First-principles data

Crystal, Symmetry, Functional, Result
Na3PoS2, No. 72, r²SCAN+rVV10, product of resistivity and electron mean free path along the least favourable axis 249 ×10⁻¹⁶ Ω m²
RuNi2ScB, No. 123, DFT (r2SCAN), product of resistivity and electron mean free path along the least favourable axis 90.4 ×10⁻¹⁶ Ω m²
RuV2Nb3, No. 65, DFT (r2SCAN), product of resistivity and electron mean free path along the least favourable axis 13.5 ×10⁻¹⁶ Ω m²
Zn2Ag3La2, No. 63, DFT (r2SCAN), product of resistivity and electron mean free path along the least favourable axis 29.3 ×10⁻¹⁶ Ω m²
Y2Pt5B, Cm, DFT (r2SCAN), product of resistivity and electron mean free path along the least favourable axis 34.2 ×10⁻¹⁶ Ω m²
ordered Sr0.5Ca0.5CuGe, No. 164, DFT (r2SCAN), product of resistivity and electron mean free path along the least favourable axis 52.2 ×10⁻¹⁶ Ω m²; spin polarization of the current -4 %
Al3Ba4Si, No. 25, DFT (r2SCAN), product of resistivity and electron mean free path along the least favourable axis 192 ×10⁻¹⁶ Ω m²
Co2YGe4, No. 62, DFT (r2SCAN), product of resistivity and electron mean free path along the least favourable axis 108 ×10⁻¹⁶ Ω m²
Ca2PdPt4Sb3, P-4m2, DFT (r2SCAN), product of resistivity and electron mean free path along the least favourable axis 37.0 ×10⁻¹⁶ Ω m²
Sr4BiSbN, Cmcm, r²SCAN+rVV10, product of resistivity and electron mean free path along the least favourable axis 64.1 ×10⁻¹⁶ Ω m²; spin polarization of the current -7 %
VCo3Pt12, P4/mmm, DFT (r2SCAN), product of resistivity and electron mean free path along the least favourable axis 13.6 ×10⁻¹⁶ Ω m²; spin polarization of the current -8 %
AuSiTe, No. 62, r²SCAN+rVV10, product of resistivity and electron mean free path along the least favourable axis 200 ×10⁻¹⁶ Ω m²